First-principles data

Formula & Space group & System & Theory & Remark & Energy relative to the Fm-3m order [meV/atom] \\
\hline
Pb2HfTiO6 & P4/mmm & P4/mmm order with 33% unlike pairs & vdW-DF3-opt2 & doubtful: it includes the strain energy of another functional's geometry & 14.18 \\
Pb2AlTaO6 & P4/mmm & P4/mmm-ordered, unlike-pair fraction 33% & DFT-LDA & doubtful: it includes the strain energy of another functional's geometry & 10.98 \\
TiTa2Mo & P4/mmm & - & RPA@r2SCAN & - & -2.994 \\
ZrCo2Al & Pm-3m & - & MS0 & doubtful: it includes the strain energy of another functional's geometry & 107.7 \\
HfAgF6 & P4/mmm & P4/mmm order with 33% unlike pairs & r²SCAN & doubtful: it includes the strain energy of another functional's geometry & 70.51 \\
MgSnF6 & P4/mmm & P4/mmm-ordered, unlike-pair fraction 33% & HSE & doubtful: it includes the strain energy of another functional's geometry & 277.7 \\
Ba2MgMoO6 & P4/mmm & P4/mmm-ordered, unlike-pair fraction 33% & DFT-LDA & doubtful: it includes the strain energy of another functional's geometry & 173.4 \\
AgSbH6 & P4/mmm & P4/mmm-ordered, unlike-pair fraction 67% & PET-OMat-S (machine-learned potential) & - & 38.49 \\